Crystal  Space group  System  Method  Result
YPd5Hg4  Cmmm  -  r2SCAN  energy of formation -0.40 eV/atom
Ga2MgN4Si  #121  -  G0W0 with spin-orbit coupling  theoretical band gap 4.63 eV
Zr3Nb2MnGe3  Immm  (001) surface  r2SCAN  surface energy 1.66 J/m2
CaB2C2  I4/mcm  -  r2SCAN  energy of formation -0.43 eV/atom